gaseous Mo(CO)5, name: pentacarbonylmolybdenum by r2SCAN-D4//ωB97X-D3(BJ) → VIE 8.64 eV, adiabatic ionization potential 8.49 eV
bare (0001) face of ruthenium, HfCl4 adsorbed on a full inhibitor layer of benzaldehyde (bound by benzaldehyde → C7H5O* + ½ H2; 2.5 per nm²), simulation cell cross-section 1.57 nm² by transition-state theory on optB88-vdW//r2SCAN+rVV10 (remark: not checked against measurements; the inhibitors move aside, over an unknown barrier; with estimated vibrations) → activation energy of non-dissociative desorption at 250 °C (Arrhenius) 1.16 eV, log10 of the rate coefficient for molecular desorption in s⁻¹ at 150 °C 3.8, log10 of the rate coefficient for molecular desorption in s⁻¹ at 250 °C 6.4, log10 of the rate coefficient for molecular desorption in s⁻¹ at 350 °C 8.2
gas-phase dissociative ionization e⁻ + tBuNH2 → NHtBu⁺ (rearranged) + H + 2 e⁻, parent molecule: tert-butylamine by PBE0-D3(BJ)//ωB97X-D3(BJ) → thermochemical threshold Eth(0 K) 9.05 eV
isolated system of one neutral copper atom and one neutral tantalum atom, pair energy minus the sum of the isolated-atom energies, lowest state found by scalar-relativistic r2SCAN (remark: not checked against measurements) → interaction potential at an internuclear distance of 0.8 Å 407.2 eV, interaction potential at an internuclear distance of 0.9 Å 237.6 eV
a free-standing (111) film of 5 cation layers cut from monoclinic (P21/c) HfO2, with 4 × (O replaced by NH) on each face per 49 Å² cell by r2SCAN+rVV10 (remark: not checked against measurements) → surface formation energy (mean of both faces, relative to the crystal and free NH3 and H2O at 0 K) 3.14 J/m2, E_rel w.r.t. bulk monoclinic P21/c, NH3(g) and H2O(g) at 0 K 951.2 meV per cation, E(products) − E(reactants) per O replaced by NH when the bare slab reacts with NH3 and liberates H2O 1.066 eV
Si(100)-(2×1):H with one H per dimer atom, reaction Si-H* + MoO2Cl2 → Si-Cl* + MoHO2Cl at a full inhibitor layer of butylphosphonic acid (bound by BuPO3H2 + H* → PC4H10O3* + H2; 5.1 per nm²), less one molecule per cell,, surface cell area 1.18 nm², p = 10 Pa by transition-state theory on HSE06-D3(BJ)//r2SCAN+rVV10 (remark: not checked against measurements; from a constrained structure, not a true saddle; with estimated vibrations) → log10 of the site-normalized net reaction rate in s⁻¹ at 250 °C, with competing channels neglected -5.3, log10 of the site-normalized net reaction rate in s⁻¹ at 400 °C, with competing channels neglected -4.2, log10 of the site-normalized net reaction rate in s⁻¹ at 550 °C, with competing channels neglected -3.5
SiF2CH3 surface species on a Mo5Si3(110) slab with silicon termination by optB88-vdW//rev-vdW-DF2 (remark: the same calculation in rev-vdW-DF2 missed its lab check) → ΔE_form (ref. CH4(g), SiH4(g), HF(g), H2(g)) -3.32 eV
am-InGaZnO4, O atom (neighbours Ga at 1.91 Å (which has 3 O), Zn at 2.02 Å (4 O), Zn at 2.07 Å (4 O), Zn at 2.08 Å (4 O); 2.74 Å from the defect) at an O vacancy (charge 0; the missing O was bonded to 2 Ga and 1 Zn; nearest metals Ga at 1.4 Å, Ga at 1.5 Å, Zn at 2.8 Å, In at 2.9 Å and In at 3.4 Å) by HSE06 ΔSCF on r2SCAN geometries (remark: not checked against measurements; a learned potential made the glass; includes a lasting rearrangement of the glass) → ΔBE(O 1s) relative to the O mean in the defect-free film -0.39 eV
Σ5 (210)[001] symmetric tilt grain boundary in fluorite CoSi2 by LDA + Landauer transport (remark: the same calculation in r2SCAN missed its lab check on pure metals' clean boundaries; a lower structure may exist; its magnetic state is unsure) → specific resistance for spin-up electrons 9.51 fΩ m², spin-down channel area-specific resistance 9.51 fΩ m²
GaAs (F-43m) with C on 3.7% of the Ga sites (8.1×10²⁰ cm⁻³), periodic array of neutral dopants, at the undoped r2SCAN lattice, no spin-orbit coupling by TASK on r2SCAN geometries (remark: not checked against measurements; one dopant per cell can't show mixed charge states) → free-carrier-to-dopant ratio n_free/N_dop (carriers in host bands) 0.00
an antiparallel bilayer of HfS2 in AbC CbA stacking, at +4% biaxial strain, sites lettered from the bottom, anions in capitals by rev-vdW-DF2 (remark: not checked against measurements; sensitive to the choice of valence shells) → energy difference relative to the AbC AcB stacking configuration 62.21 meV per unit cell, vertical separation between the closest atomic planes of neighboring layers 3.532 angstrom
AlMe2Cl adsorbed on chlorinated α-Al2O3(0001), with 5.1 terminal Cl and 5.1 bridging OH per nm², non-dissociative adsorption, θ = 0.73 nm⁻² by RPBE-D3//r2SCAN+rVV10 (remark: not checked against measurements) → adsorption energy referenced to half a gas-phase [AlMe2Cl]2 molecule 0.02 eV
bare (110) face of molybdenum, reaction Mo(CO)6 → Mo(CO)6* (between the inhibitors) at a full inhibitor layer of C6H6 (bound by C6H6 → C6H5* + ½ H2; 2.6 per nm²), surface cell area 1.54 nm², p = 10 Pa by transition-state theory on optB88-vdW//r2SCAN+rVV10 (remark: not checked against measurements; from a constrained structure, not a true saddle; the inhibitors move aside, over an unknown barrier; the top may be a constrained point on the way into the layer; with estimated vibrations) → log10 of the site-normalized net reaction rate in s⁻¹ at 150 °C, with competing channels neglected -2.6, log10 of the site-normalized net reaction rate in s⁻¹ at 250 °C, with competing channels neglected -2.5, log10 of the site-normalized net reaction rate in s⁻¹ at 350 °C, with competing channels neglected -2.3
zinc sulfide (F-43m), CTB on (111), rotational twin, periodic array with a spacing of 34 Å by r2SCAN meta-GGA (remark: not checked against measurements; a shift away from the gap comes only from the repetition) → calculated bandgap narrowing -0.005 eV, valence band edge shift with respect to the perfect crystal 0.002 eV, CBM shift relative to the perfect crystal 0.008 eV
tetragonal (P4mm) PbTiO3(001) sandwiched between SrO-terminated SrRuO3(001) electrodes under short-circuit conditions, TiO2-terminated film of 17 cation planes under -3% biaxial strain, cubic perovskite SrRuO3 electrodes coherently strained to the film, sharp interfaces, monodomain by r2SCAN+rVV10 (remark: not checked against measurements; sensitive to spin; carriers spilled into the film in r2SCAN+rVV10, so barriers and fields reflect a pinned band edge, not the interface) → displacement field D in the middle of the film 88.7 μC cm⁻²
the gas-phase ion-pair formation e⁻ + Ta(O)H(OiPr)2 → TaO(OiPr)2⁺ + H⁻ + e⁻ by PBE0-D3(BJ)//ωB97X-D3(BJ) (remark: not checked against measurements) → thermochemical threshold Eth(0 K) 9.74 eV
a-InZnO (In:Zn = 5:1), In atom (neighbours O at 2.09, 2.11, 2.15, 2.15 and 2.31 Å; nearest metal In at 3.09 Å; 2.41 Å from the defect) at an O vacancy (charge +1; the missing O was bonded to 3 In; nearest metals In at 2.3 Å, In at 2.4 Å, In at 2.8 Å, In at 3.0 Å and In at 3.2 Å) by LAK on r2SCAN geometries (remark: a learned potential made the glass; it may ionize in a larger cell; this form is never the stable one in HSE06) → site-projected s spin magnetisation (PAW sphere) 0.006 electrons, p-orbital spin population in the atom's PAW sphere 0.004 electrons, net spin of d character in the atom's projector augmented-wave sphere 0.004 electrons
V_O+2H complex in a-InGaZnO (In:Ga:Zn = 2:3:1), site-averaged, Fermi level at the conduction band minimum (n-type limit), ½O2 and ½H2 references by HISS (remark: a learned potential made the glass; not checked against measurements) → formation energy in charge state +2 3.95 eV, formation energy in charge state 0 4.17 eV
the gas-phase reaction WO2 → WO + O by a collision-limit estimate on r2SCAN-D4//PBE0-D3(BJ) with Lindemann falloff (remark: not checked against measurements; spin-orbit coupling is treated only roughly; a ground state's spin is unsure) → common logarithm of an upper bound to k in s⁻¹ at 300 °C, N2 bath gas at 100 Pa -54.2
gaseous Ti(OMe)3(SMe), name: (methanethiolato)trimethoxotitanium by ωB97M-V//ωB97X-D3(BJ) → Ti 3d component of the MO hosting the attached electron after geometry relaxation of the anion 82 %, O 2p component of the MO hosting the attached electron after geometry relaxation of the anion 5 %, contribution from outside the free atoms' occupied shells to the extra electron's orbital in the optimised anion 8 %, RMS orbital radius of the additional electron in the relaxed negative ion 1.2 angstrom
CrB-type scandium monosilicide, single-crystalline, (010) top surface, I ∥ [001], specularity parameter p = 0 at all surfaces by r2SCAN + a Boltzmann size-effect model (remark: not checked against measurements; its bulk resistivity comes from a calculation that missed its lab check) → electrical resistivity as a 5 nm thin film at 295 K 13.2 μΩ cm, electrical resistivity as a 10 nm thin film at 295 K 11.0 μΩ cm, electrical resistivity as a 20 nm thin film at 295 K 9.82 μΩ cm
a-In–Ga–Zn–O with cation ratio In:Ga:Zn = 2:1:1, O atom (bonded to 1 Ga and 3 Zn; 3.92 Å from the defect) at interstitial H (charge +1; as a hydroxyl; nearest metals Zn at 2.3 Å, Zn at 2.3 Å, In at 2.6 Å, Ga at 2.8 Å and In at 3.0 Å) by LAK on r2SCAN geometries (remark: such values missed their lab check; a learned potential made the glass) → C_Q(¹⁷O) -2.60 MHz
calcium-substituted bulk GaN in the graphite-like hexagonal phase (sheets held planar, 6.25% of cations substituted, compensated by removing 2.08% of the nitrogen), fully relaxed, single Ga45Ca3N47 SQS by r2SCAN+rVV10 (remark: not checked against measurements) → energy above the wurtzite phase 403.1 meV per formula unit
platinum atom replacing molybdenum in a free-standing 2H-MoSe2 monolayer by HSE06 hybrid DFT → favored charge state with the Fermi energy at the gap centre 0.00 e, maximum stable charge state 1 e, most negative stable charge state -1 e